We ran r2SCAN on interstitial Rh in TaC in Fm-3m and found that its partial charge on rhodium from Bader analysis is -0.27 e, its local magnetic moment on Rh is 0 μB, its trace of the relaxation volume tensor is 24.2 Å^3, its minimum Rh-C distance is 2.07 angstrom and its minimum Rh-Ta distance is 2.35 angstrom.

We ran HSE06 on a complex of Ca on the Ga site and Mg on the Ga site in gallium nitride (GaN) (lowest-energy configuration for each charge state) (remark: not checked against measurements) and found that its charge-state -1 relaxation volume, Fermi level pinned to the valence band edge is 13.9 Å^3, its relaxation volume for q = -1, E_F at the CBM is 7.8 Å^3, its gradient of formation energy against tensile biaxial strain, (001) plane, charge -1, p-type limit (E_F at VBM) is -305 meV/% and its strain derivative of the defect formation energy under uniaxial tension along [100], charge state -1, Fermi level at the VBM is -104 meV/%.

We ran a mean-field microkinetic model on rev-vdW-DF2 (worse than guessing on published processes) on cobalt thermal ALD on the Co(0001) surface by alternating Co2(CO)8 and O2 pulses (doses: 10 Pa for 2 s then 100 Pa for 10 s, with 5 s purges) (remark: this model missed its lab check; the growth of metal is probably false, as such processes give oxides; may miss an oxide, with no Hubbard U; the model has no sink for the precursor's carbon, so any that stays limits growth; unlimited, CVD-like growth from an endless supply of gas) and found that its net Co loading per cycle at T = 100 °C is 34 atoms/nm² and its net Co loading per cycle at T = 200 °C is 19000 atoms/nm².

When the band of the O-H stretch of weakly hydrogen-bonded OH bonded to Si (2 modes per cell) at the reacting site after the step O-MoCl4* + SiH4 → O-MoHCl3* + SiH3Cl (earlier: MoCl5 binds at O-H and loses Cl as HCl) on α-cristobalite SiO2(101) with 4.9 single silanols per nm² (1.6 nm² cell) is calculated with rev-vdW-DF2 (remark: the product may have lower forms), the ⟨d⟩ of the stretching bonds is 0.976 angstrom.

When the reactant complex of the gas-phase reaction Hf(CH3)2Cp2 + Si(OH)3(Si(OH)3) → Hf(Si(OH)3)(CH3)2Cp + Si(OH)3(cyclo[CHCHCHCHCH]) (singlet; second reactant: a molecular model of an oxygen vacancy, which is an Si-Si bond; surface modeled: silica) is calculated with PBE0-D3(BJ)//ωB97X-D3(BJ) (remark: not checked against measurements), the ΔH_298 with respect to the isolated reactants is -30.2 kJ mol⁻¹.

We ran r²SCAN+rVV10 on a C monomer on Ni(100) (remark: not checked against measurements) and found that its energy of adsorption from the free atom (negative for stable adsorption) is -8.022 eV.

We ran r²SCAN ΔSCF on r²SCAN+rVV10 geometries on a surface O atom (bonded to 3 Hf; 2.7 Å below the adsorbate-free surface's top heavy atom) beside intact adsorbed Cl2 on bare (001) surface of monoclinic HfO2 (coverage 0.95 × 10¹⁴ cm⁻²) (remark: its lab check passed, but had no case like this; the surface is metastable, as it has a lower form; partly dissociated, with a bond stretched by over 18%; at best metastable, as a reacted form is lower; a bond of the surface opens) and found that its E_B(O 1s) (adsorbate-free surface E_vac = 0, calibrated to one experimental line) is 535.68 eV, its O 1s chemical shift referenced to the substrate's own O 1s line is -0.37 eV, its O 1s initial-state shift vs. the substrate line is -0.42 eV and its final-state component of the O 1s CLS (referenced to the substrate line) is 0.05 eV.

We ran r²SCAN+rVV10 on a Mn monomer on Mo(110) (unreacted with the surface) (remark: this method missed its lab check) and found that its energy released on adsorbing a free atom from vacuum (positive if exothermic) is 3.31 eV.

When an adlayer of atomic O on Al/Cu-terminated θ-CuAl2(101) (periodic surface cell of 1.41 square nanometres) is calculated with rev-vdW-DF2 (remark: not checked against measurements; the surface itself rearranges; at best metastable in rev-vdW-DF2; may be far too high, as forms that rebuild the surface were set aside; the thin slab's top layer has slid), the E_f per adsorbate at 14.9 nm⁻² (average, referenced to O2(g)) is -4.27 eV.

When a substitutional N atom in diamond (carbon) (q = -1, C3v) is calculated with r2SCAN, the average N–C bond length over 3 bonds to the defect N is 1.441 angstrom and the net integrated spin magnetization is 0 μB.

When Sn on Si's site next to Zn on Si's site in diamond cubic Si in Fd-3m (in its lowest form at each charge) is calculated with r2SCAN (remark: the spin is unsure), the (0/-1) acceptor level above the valence band is 0.28 eV, the d(E_T − E_V)/dp, 0/-1 level is 2 meV/GPa and the pressure coefficient of the energy separation from the (0/-1) level up to the CBM is -20 meV/GPa.

We ran PBEsol on the Sn_5 cluster on a 1T-SnS2 monolayer (putative global minimum, unreacted with the surface) (remark: the same calculation in r2SCAN+rVV10 missed its lab check; the program warned about an electronic state) and found that its energy released per atom on forming the adsorbed cluster from free gas-phase atoms (positive if exothermic) is 3.02 eV.

When N on the O site in tetragonal zirconium silicate (ZrSiO4) in I4_1/amd (charge +2, spin 1/2, about C1 symmetry, nucleus: Zr with 8 O at 2.04 to 2.53 Å, 3.43 Å from the atom with the most spin) is calculated with PBEsol on HSE06 geometries (remark: a lower, rearranged state exists; the isotropic part lacks core polarization), the Zr-91 spin-dipolar hyperfine constant A_dip (A∥ = A_iso + 2A_dip) is -1.32 MHz.

When an In atom (bonded to 3 Cl, and to 3 Cu of the surface) of intact adsorbed InCl3 on pristine Cu(111) (coverage 1.14 × 10¹⁴ cm⁻²) is calculated with RPBE ΔSCF on r²SCAN+rVV10 geometries (remark: not checked against measurements; at best metastable, as a reacted form is lower), the XPS chemical shift of In 3d5/2 vs. In bonded to 3 Cl in InCl3(g) (adsorbate-free surface work function added) is -4.18 eV.

When gaseous MnCp(CO)(PH3) (name: carbonyl(cyclopentadienyl)(phosphine)manganese) is calculated with B2GP-PLYP-D3(BJ)//ωB97X-D3(BJ) (remark: a ground state's spin is unsure; spin-contaminated), the electronic energy of the S = 2 state relative to the S = 1 state is 0.56 eV.

We ran r²SCAN+rVV10 + harmonic transition-state theory on rescaled rev-vdW-DF2 geometries and vibrations on the inward O diffusion step at the CoSi2(110) surface terminated by Co and Si (O at 1.2 at./nm², from its strongest binding site on the surface to its strongest within 2.15 Å below it) (remark: not checked against measurements; a lower route may have been missed) and found that its log₁₀ k (T = 200 °C, k in s⁻¹) is -25.6, its log₁₀ k (T = 300 °C, k in s⁻¹) is -18.9 and its log₁₀ k (T = 400 °C, k in s⁻¹) is -14.2.

When an H on metal at an O vacancy holding two H (charge 0) in amorphous InGaZnO_x (In/Ga/Zn molar ratio 2/1/3) is calculated with LAK on r²SCAN geometries (remark: such values missed their lab check, which had only other elements; a learned potential made the glass), the mean abs(C_Q) of ²H over 4 sites coordinated by 2 Zn is 0.067 MHz.

We ran ωB97X-D3(BJ) on the homogeneous gas reaction WOF4 + H2S → W(OH)(SH)F4 (addition route) and found that its change in entropy from reactants to products at 298 K and 1 bar is -138.3 J/(mol K) and its ZPE correction to ΔH_rxn is 11.6 kJ mol⁻¹.

We ran r2SCAN on Fe migration by the vacancy mechanism in MoP in P-6m2 (on P's site, paired with a vacancy of P) (remark: not checked against measurements) and found that its impurity–vacancy binding energy (positive if attractive) is 0.00 eV.

We ran RPBE//rev-vdW-DF2 on Pt(C2H4)F5* → PtF5* + C2H4* on Pt(111) and found that its E_TS − E_IS, with the adsorbed reactant as initial state is 1.37 eV.

We ran r2SCAN on an O atom (bonded to 2 In and 1 Ga; 3.28 Å from the defect) at an O vacancy (charge 0; the missing O was bonded to 2 In and 2 Ga; nearest metals Ga at 1.7 Å, In at 1.9 Å, Ga at 2.6 Å, In at 2.7 Å and Ga at 3.6 Å) in amorphous InGaZnO_x (In/Ga/Zn molar ratio 2/3/1) (remark: not checked against measurements; a learned potential made the glass; with the core hole its sign may differ) and found that its O 1s binding energy shift in the initial-state approximation, relative to the O mean in the pristine film is -0.33 eV and its defect-induced initial-state shift in the O 1s binding energy of the same atom is 0.17 eV.

When SiH3(NMe2) adsorbed on fluorinated rutile SnO2(110), with 4.7 terminal F and 4.7 bridging F per nm² (molecular adsorption, coverage 0.78 nm⁻²) is calculated with r²SCAN+rVV10 (remark: the gap nearly closes, so it's sensitive to the cell and method; at best metastable, as a reacted form is lower in r2SCAN+rVV10), the E_ads,nl (nonlocal dispersion part of the adsorption energy) is -0.33 eV.

We ran r²SCAN+rVV10 on an unsupported 6-cation-layer ZrO2 (-111) slab cleaved from the monoclinic P21/c phase (bare, doped with 1 Al for Zr and 1 F for O per 44 Å² cell, dopants in the middle layers) (remark: not checked against measurements) and found that its E_sol per Al (corundum + HF → monoclinic ZrO2 + H2O) is 0.466 eV per Al and its unsigned change in vacuum-level step relative to the undoped film is 0.04 eV.

We ran HISS on C on the O site in monoclinic zirconium dioxide in P2_1/c (O site, CN = 3 (Zr), d_avg = 2.09 Å, M = 1 μB (q = +3), 2 μB (q = +2)) (remark: it has rearranged away from the named sites; one charge is never the lowest (negative U); the spin is unsure; one vibration describes it poorly; from an extrapolated curve; such values missed their lab check) and found that its Huang–Rhys factor in charge state +2, starting from the geometry of charge state +3 is 110.

When an extra F atom in amorphous Ta50N32O18 (in one cell, at the highest saddle of the easiest endless path, with nearby atoms Ta 1.99, Ta 2.12, N 2.28 Å away, without zero-point energy) is calculated with r2SCAN (remark: not checked against measurements; for H in metallic glasses such barriers are mostly above the measured ones; a learned potential made the glass), the activation energy for permeation per atom relative to F2 gas is -1.62 eV and the diffusion activation energy is 2.58 eV.

When an isolated Ag atom adsorbed at the B-type ledge of Os(0001) (triangular microfacet geometry) is calculated with RPBE, the E_step − E_terrace (adatom at the lower step edge) is -0.230 eV.

We ran r2SCAN on a near-interface H_i at the GaN(1-100)/SiO2 interface (host a-SiO2, depth from interface 2: 3.5 Å, bonded neighbors: 1 O at q = +1, 1 Si at q = -1) (remark: one site in one model; a metastable level in HSE06; the same calculation in HSE06 missed its lab check) and found that its energy of the 0/-1 transition level relative to the valence-band edge of GaN is 0.81 eV.

We ran r²SCAN with HSE06 band edges on Rh on W's site in WO3 in P21/c (remark: less sure for a partly filled d or f shell; a charge may not be stable; the host's gap is unsure) and found that its (-1/-2) double acceptor level above the valence band is 1.89 eV, its (-1/-2) double acceptor level below the conduction band is 1.22 eV, its (-2/-3) triple acceptor level above the valence band is 1.93 eV and its (-2/-3) triple acceptor level below the conduction band is 1.18 eV.

When the reaction Al(Me-amd)I2* → Al(Me-amd)I* + I* on Al/Cu-terminated η2-CuAl(001) (axes b < c < a) (Me-amd: N,N'-dimethylacetamidinate) is calculated with harmonic transition-state theory on r²SCAN+rVV10//rev-vdW-DF2 (remark: the same calculation in rev-vdW-DF2 missed its lab check on barriers), the log10 k_fwd (s⁻¹) at 200 °C is 10.8, the log10 k_fwd (s⁻¹) at 300 °C is 11.0, the log10 k_fwd (s⁻¹) at 400 °C is 11.2, the lg(k_rev/s⁻¹) at 300 °C, site-normalised, unit coverages is 8.7 and the log10 of the fraction of gas-phase collisions with the surface that lead to reaction at 300 °C is 0.0.

When GaSb (space group F-43m) doped with 5.5×10²⁰ cm⁻³ Pb occupying 3.12% of the Ga sublattice (non-SOC calculation, ordered array of charge-neutral dopants, undoped r2SCAN+rVV10 cell parameters) is calculated with LAK on r²SCAN geometries (remark: not checked against measurements; its carriers are neither clearly free nor bound), the energy of the L-point electron valley measured from the conduction-band edge, without doping is 0.126 eV, the L-valley energy shift with respect to the CB edge due to doping is -0.012 eV, the conduction valley offset ΔE_Δ from the band edge at k/k_X = 0.81 in the undoped crystal is 0.455 eV and the energy shift upon doping of the conduction valley at 0.81 of the Γ–X distance, measured from the band edge is 0.015 eV.

When the dissociation of adsorbed SiClF into adsorbed SiF and Cl on Mo/Si-terminated tetragonal MoSi2(110) is calculated with rev-vdW-DF2, the silicon-chlorine distance in the activated complex (bond being broken) is 2.79 angstrom, the ν‡ (magnitude of the imaginary frequency, fixed slab) is 105 cm-1, the net adsorbate charge at the transition state from Bader analysis is -0.75 e and the ZPE correction to E_a,fwd is -0.02 eV.

When a complex of Fe on the Ga site and S on the O site in monoclinic gallium(III) oxide (charge +2, spin 5/2, on the O site with 3 Ga at a mean 1.91 Å and the Ga site with 6 O at a mean 2.00 Å, about C1 symmetry, nucleus: O with 2 Ga at 1.84 to 1.96 Å and 1 Fe at 1.94 Å, 1.94 Å from the atom with the most spin) is calculated with HSE06, the oxygen-17 hyperfine interaction tensor eigenvalue closest to zero is -9.96 MHz, the ¹⁷O HFC principal value A_ii (second largest in magnitude) is -13.0 MHz, the ¹⁷O A-tensor eigenvalue of largest magnitude is -18.9 MHz and the A_iso^core(¹⁷O) is 3.85 MHz.